Crystal & Space group & System & Functional & ε$_{zz}$ (z normal to the (110) plane) [%] \\
\hline
Sr$_2$Ca$_2$AsBiO & I4mm, no. 107 & +1.5% biaxial strain in the (110) plane & r2SCAN & -0.526 \\
AlNa$_2$H$_5$ & P4/mmm, no. 123 & +2.4% biaxial strain in the (110) plane & HSE06 & -2.317 \\
CdPb$_2$S$_3$ & I4/mmm, no. 139 & +1% biaxial strain in the (110) plane & HSE06 & -0.229 \\
TiCo4Al3 & P4/mmm & +2.4% biaxial strain in the (110) plane & r2SCAN & -1.666 \\
Ru$_2$V$_3$ & P4/mmm, no. 123 & -1% biaxial strain in the (110) plane & r2SCAN & 0.940 \\
Ce2Pt4ZnSn3 & P-4m2 & -0.75% biaxial strain in the (110) plane & PBEsol & 1.448 \\
Mg$_4$Au$_3$ & I4/mmm, no. 139 & +3.6% biaxial strain in the (110) plane & r2SCAN & -1.880 \\
AlInAuCuTe$_4$ & I-4, no. 82 & +0.8% biaxial strain in the (110) plane & HSE06 & -0.587 \\